Calculated properties

Crystal; System; Theory; Remark; Atoms-in-molecules (AIM) Bader charge of Ti [e]; net Bader charge of all ligands [e]; Outward displacement Δz of the titanium atom [Å]; Shortest bond distance from the Ti atom to the surface [Å]; CN of Ti to the surface (remaining bonds, excluding ligands)
anatase TiO₂(101) covered with 10.3 F per nm²; top Ti atom (originally bonded to 4 O and 2 F) carrying 3 acac (the surface has 3 F fewer), 1.16 nm² surface cell; r2SCAN+rVV10; "a state may be metastable; crowded by its periodic images"; 2.40; -1.50; 1.69; 1.92; 2